When Sr2HfTcO6 [Fm-3m] is calculated with r²SCAN, the computed band gap is 1.0 eV. When Hf2NbN3 [C2/m] is calculated with r²SCAN, the plasma frequency is 6.50 eV, the rms Fermi velocity is 7.45 ×10⁵ m/s, the resistivity times mean free path is 9.17 ×10⁻¹⁶ Ω m², the lowest plasma frequency is 5.44 eV, the highest plasma frequency is 7.20 eV and the resistivity times mean free path along best axis is 7.43 ×10⁻¹⁶ Ω m². We ran HSE on Tl2CrTi2S6 [P-1] and found that its computed least direct gap is 1.11 eV and its computed band gap with spin-orbit coupling is 1.10 eV. We ran r²SCAN + spin-orbit coupling on Mg4MnPt5 [P4/mmm] and found that its magnetic anisotropy constant is -1.16 MJ/m³ and its magnetic anisotropy energy is -1.1 meV per magnetic atom. We ran r²SCAN on Ra2YRuO6 [Fm-3m] and found that its mean electron mass is 0.92 m_e. When BaMnSe2 [P21/c] is calculated with r²SCAN + spin-orbit coupling, the magnetic anisotropy constant is 0.063 MJ/m³ and the magnetic anisotropy energy is 0.046 meV per magnetic atom. When Zr3Ti3SiAs2 [P-62m] is calculated with r²SCAN, the states at the Fermi level is 0.33 per eV per atom. We ran r²SCAN on Ca2YMgS4 [P2/m] and found that its elastic constant (C46) is 14.0 GPa.